Calculated properties

At the r2SCAN level, a Ga$_{Zn}$ center in O$_3$SeZn (Pnma) (1/8 substitution) shows a lattice parameter a of 5.948 Å, a b of 7.690 Å, a c of 5.066 Å and an atomic volume change ΔΩ/Ω$_0$ of 1.129 %.
At the rVV10 level, HfS$_6$SnTi (R3) shows a lowest zone-center optical phonon frequency (negative if imaginary) of 47.34 cm^-1.
According to r2SCAN, Tl8S2TeSe (P-1) has a Voigt–Reuss–Hill shear modulus of 7.64 GPa, a polycrystalline Young's modulus (Hill) of 19.80 GPa, a Γ-point frequency of the computational cell's topmost phonon branch of 176.0 cm^-1, a mixing energy relative to Tl$_4$SSe and Tl$_4$STe in the C2/m structure of 2.441 meV atom⁻¹, a Poisson's ratio ν$_H$ in the Hill approximation of 0.296 and a longitudinal sound velocity v$_l$ (polycrystalline) of 1.827 km/s.
According to r2SCAN, BeS$_2$Zn (I$\bar{4}$2d) has a V/N of 17 Å3/atom.
At the r2SCAN+rVV10 level, a sheet of Sn2S3 (P21/m) (2 layers) shows a cleavage energy of 0.3 J/m2.
According to HSE06, Pt2Au2Cu3 (P-1) (remark: doubtful: it includes the strain energy of another functional's geometry) has a ΔE$_f$ of -0.1 eV per atom.
At the r2SCAN+rVV10 level, MgZr2Ir3 (P4/mmm) shows a DOS within ~0.4 eV of E$_F$ of 0.478 states/eV per atom.
At the HISS level, AgC$_2$Nb$_4$Sn (P$\bar{6}$m2) shows a calculated band gap E$_g$ of 0.0 eV.
According to r2SCAN, HgMg$_2$S$_4$Zn (I$\bar{4}$2m) has a calculated band gap E$_g$ of 2.2 eV.
At the r2SCAN level, a neutral Cu$_{i}$ center in CsKMg$_2$Sb$_2$ (P4mm) (supercell of 24 atoms) shows a maximum host-atom displacement of 0.460 Å.
At the SCAN+rVV10 level, Pb substituting for Sb in CoNi2Sb (P4/mmm) (1 in 8) (remark: doubtful: it includes the strain energy of another functional's geometry) shows a substitutional energy of 1.4 eV.
According to HISS, a neutral Y vacancy in MgLa2YCo (P4/mmm) (30-atom cell) has a DOS within ~0.4 eV of E$_F$ of 0.864 states/eV per atom.
At the HSE06 level, a (1 0 0)-oriented As$_2$Ga$_3$In$_2$Sb$_3$ surface (Imm2) (thickness t = 8.6 Å) shows an electron affinity (EA) of 3.9 eV.
At the r2SCAN level, Al$_2$Co$_2$IrPtTi$_2$ (P$\bar{4}$m2) shows a DOS within ~0.4 eV of E$_F$ of 0.296 states/eV per atom, a spin polarisation of the electronic states near the Fermi level of 94.28 % and a maximum site-projected spin moment of 1.524 μ_B.
According to SevenNet-0+D3(BJ) (machine-learned potential), BaTaRhO6 (P312) has an incompressibility of 81 GPa.
According to PBEsol, a neutral v$_{Ba}$ center in BaCoO$_5$Ru (C2/c) (32-atom simulation cell, with respect to the elemental phases) (remark: doubtful) has a formation energy of 6.9 eV.
According to PBEsol, the (110) surface of Zr3Fe2Cu (P4/mmm) (6.6 Å film) has an electron work function of 4.0 eV.
At the HSE06 level, a (1 0 0)-oriented BGa$_2$N$_3$ surface (Imm2) (thickness t = 7.4 Å) shows an ionisation energy of 6.1 eV.
According to r2SCAN+rVV10, a neutral v$_{C}$ center (next to 3 Si and 1 Ti) in C$_4$NbSi$_2$Ti (P3m1) (supercell of 32 atoms) has a DOS within ~0.4 eV of E$_F$ of 0.318 states/eV per atom.
At the PBEsol level, Ni$_5$Pt$_3$Zr (Imm2) shows a DOS within ~0.4 eV of E$_F$ of 1.188 states/eV per atom, a spin polarisation of the electronic states near the Fermi level of -29.99 %, a maximum site-projected spin moment of 0.481 μ_B and a mixing energy relative to ZrPt$_8$ and ZrNi$_8$ in the I4/mmm structure of -45.77 meV atom⁻¹.
According to r2SCAN, Ni$_4$Rh$_3$ (I4/mmm) has a net spin moment of 0.9 μB/atom.
At the PBEsol level, a (1 1 1)-oriented CIn$_2$Y$_6$ surface (Fm$\bar{3}$m) (thickness t = 11.2 Å) shows a DOS within ~0.2 eV of E$_F$ of 0.791 states/eV per atom.
At the SevenNet-0+D3(BJ) (machine-learned potential) level, Ca4H2F2Br3Cl (Fmm2) (remark: doubtful: it relaxed to a cell whose proportions differ from the given one's by over 8%) shows a Voigt–Reuss–Hill shear modulus of 17.80 GPa, a polycrystalline Young's modulus (Hill) of 45.50 GPa, a Γ-point frequency of the computational cell's topmost phonon branch of 1084 cm^-1, a mixing energy relative to Ca$_2$HFBr$_2$ and Ca$_2$HFCl$_2$ in the P$\bar{4}$m2 structure of 6.912 meV atom⁻¹ and a Poisson's ratio ν$_H$ in the Hill approximation of 0.278.
According to MS-PBEl, a slab model of the (10$\bar{1}$0) surface of As$_2$LaLi$_3$ (thickness ≈ 11 Å, Ag substituted for the outermost Li) has a calculated band gap E$_g$ of 0.4 eV.
At the r2SCAN level, a neutral Ti vacancy in Ti2Rh9Zn (P4/mmm) (48-atom cell) shows a DOS within ~0.4 eV of E$_F$ of 0.905 states/eV per atom.
At the HSE06+D3(BJ) level, a neutral Sb-on-Bi antisite (site 1 of 3) in Bi3SbSe3Te3 (Cm) (30-atom cell, from the pure elements) (remark: doubtful: it includes the strain energy of another functional's geometry) shows a formation energy of 0.4 eV.
At the r2SCAN+SOC level, Mo substituting for Al in Ti2AlN (P63/mmc) (1 in 8) shows a substitutional energy of 1.4 eV.
According to PET-OMAD-S (machine-learned potential), a neutral La vacancy in La2Rh4ZnGe3 (P-4m2) (30-atom cell, from the pure elements) has a formation energy of 3.8 eV.
At the r2SCAN level, a (11$\bar{2}$0)-oriented Ir$_3$Pt surface (R$\bar{3}$m) (thickness t = 4.1 Å) shows a surface energy per unit area of 2.8 J/m2.
According to mBEEF, a free-standing 2D crystal of Br$_6$Ge$_2$Pb (C2/m) (1-layer slab) has an ionisation energy of 7.1 eV.
At the r2SCAN level, In$_8$N$_5$P$_3$ (Pm) shows a lattice parameter a of 6.517 Å, a b of 3.761 Å and a c of 12.39 Å.
At the SevenNet-0 (machine-learned potential) level, a neutral Au$_{Sc}$ center (site 2 of 2) in AuGaSc (P$\bar{6}$m2) (36-atom simulation cell, with respect to the elemental phases) shows a formation energy of 1.3 eV.